PBE+D3(BJ) gives Bi₂Nb₂TeSe₇ (Pm, #6) (remark: doubtful: the cell and its end members may not have kept one structure) an E_mix (ref. BiNbTe₄ and BiNbSe₄, both Pmn21) of 1.843 meV/atom.